Simulation summary

hybrid DFT (HSE06) gives Cs3RhCl6 (R-3) a theoretical band gap of 3.68 eV.

PET-OMAD-S (machine-learned potential) gives Ag₅LaSe₄ (C2/m) a volume of 23.2 Å³ per atom.

PBEsol+SOC predicts that CrSiO₃ (Pmma) (remark: not the ground state) has a theoretical band gap of 0.63 eV.

SevenNet-l3i5 (machine-learned potential) predicts that RhIrCr₂Hf₄ (P4/mmm) (remark: without LO-TO splitting) has a highest zone-center phonon frequency of 194 cm⁻¹.